First-principles data

| Crystal | System | Theory | Remark | Unrelaxed binding energy of SiH (cost of removal as a neutral unit, all atoms fixed) [eV] |
|---|---|---|---|---|
| initially bare Si(100), with buckled dimers (p(2×2)), then modified (added H: 3.4 per nm²) | recoil ejection of SiH from the surface, kick along the outward normal to the group SiH as a whole, which has 3 Si-Si bonds to the surface and whose Si lies 1.39 Å below the highest atom, 1.18 nm² cell at 0 K | RPBE on r²SCAN geometries | the same calculation in r2SCAN missed its lab check on differences between elements' cohesive energies | 6.24 |